Formula  Space group  Case  Functional  Calculated energy gap [eV]
BaCdZnBi2  Cmc21  -  mTASK  0.00
ordered Rb2Te0.5S0.5Se2  #8  +0.8% biaxial strain in the (100) plane  SCAN+rVV10  1.05